MgMn7S4Se4 (P3m1), same cell size and shape as MgZn7S4Se4 | GGA-PBEsol | N(E) within ~0.4 eV of EF 0.604 states/eV per atom | degree of spin polarisation around EF -45.14 % | highest spin moment of any atom 3.948 μ_B
B2N5Sc3 (I-4m2) | PET-MAD-S 1.6 (machine-learned potential) | formation enthalpy -1.11 eV per atom
Pb7S2Se2Te3 (R-3m) | GGA-PBEsol | theoretical Eg^dir 0.401 eV
Al3Hf2Ti2 (P6/mmm), +1.5% [1-100] uniaxial strain | WC | N(E) within ~0.2 eV of EF 0.511 states/eV per atom
dimanganese boride (Mn2B) (Fddd), (100) plane strained biaxially by -1.5% | r²SCAN | a 4.141 Å | b-axis lattice constant 6.971 Å | c 13.95 Å | density ρ 7.960 g/cm3 | avg. NN distance rNN 2.086 Å | minimum first-shell coordination distance d_min of B 2.027 Å; vs lab value: unstrained Mn2B (orthorhombic, FeCrB type, Fddd): density = 7.19 g/cm³ (single crystal, X-ray diffraction)
Ca2I3Br (P-3m1) | optB88-vdW | formation enthalpy -1.92 eV per atom
Ca6O2SiSn (P4/mmm) | SOGGA11 | theoretical electronic band gap 0.40 eV
Al5Co2Ir2Rh (P4/mmm), same cell size and shape as RhCo2Ni2Al5 | GGA-PBEsol | K0 275 GPa
La3Li2Ga2 (C2/m), on the lattice of La3Cu2Ga2 | HSE | theoretical electronic band gap 0.00 eV
monoclinic hafnium oxide (P21/c), (001) plane strained biaxially by -2.25% | GGA-PBEsol | electron effective mass 1.21 mₑ
O4Sr3Zn (Amm2), same cell size and shape as Ba3ZnO4 | evGW0@r2SCAN | theoretical Eg^dir 3.168 eV | median of the energy distribution of optical transitions 8.686 eV
C4H5IN2O (P-1), at a pressure of 2 GPa | HSE06+D3(BJ) | theoretical electronic band gap 4.49 eV
Ge8Ir6MoW (R3), at a pressure of 12 GPa | GGA-PBEsol | N(E) within ~0.4 eV of EF 0.538 states/eV per atom
AgF6Ru (P-31c) | SevenNet-0 (machine-learned potential) (remark: without LO-TO splitting) | highest optical phonon frequency at Γ 569 1/cm
Cd2PbSb4Si (I-42m) | GAM | N(E) within ~0.2 eV of EF 0.250 states/eV per atom
AlPtV (P63/mmc), ferromagnetic | DFT-LDA | average volume per atom 13.8 Å3/atom